DFT results

When a surface O atom (bonded to Hf, and to Si of the adsorbate; accepting an H bond from O; level with the adsorbate-free surface's top heavy atom) beside reacted SiH3Cl (split into SiH3 (on O) and Cl (on Hf)) on amorphous HfO$_{2}$ with a surface OH density of 6.7 nm⁻² (areal coverage of 0.84 per square nanometer) is calculated with PBEsol ΔSCF on r²SCAN+rVV10 geometries (remark: its lab check passed, but had no case like this; one small patch, and a learned potential made the glass; other products may be lower), the O 1s core ionization energy (relative to the vacuum level of the surface with no adsorbate, calibrated using one experimental peak) is 535.85 eV and the O 1s relative binding energy (substrate line set to zero) is 1.33 eV.